formula & system & method & remark & result \\
\hline
gaseous WF5(OH)⁻ & doublet, anion of: pentafluoro(hydroxo)tungsten & ωB97X-D3(BJ) & - & highest Hirshfeld-partitioned spin population at a single F center 0.06; integrated spin density on the OH ligand (Hirshfeld partitioning) 0.05 \\
polar orthorhombic (Pca21) ZrO₂ & (111) orientation, +2% biaxial strain, uniform P reversal, SA pathway (O across the cation planes) via Pbcm & r2SCAN+rVV10 & this method missed its lab check; real films switch at far lower fields & forward-switching intrinsic Ec, from the steepest gradient of the energy–polarization path 14.5 MV/cm; intrinsic switching field from the maximum slope of the energy path, backward 14.4 MV/cm \\
Ru(0001), with a quarter layer of O in hcp hollows (2×2), after adsorbing 11.9 F per nm² & removal of one surface atom as RuO2F2(g), 1.01 nm² cell & r2SCAN+rVV10 & not checked against measurements; a rebuilt layer, which a real surface needn't reach; an upper bound & ΔE_rem (minimum over sites found, any ligands supplied by the surface) 6.19 eV \\
Cu(OAc) → Cu + OAc (gas phase) & - & PBE0-D3(BJ)//ωB97X-D3(BJ) & not checked against measurements & bond dissociation energy at 0 K 3.17 eV \\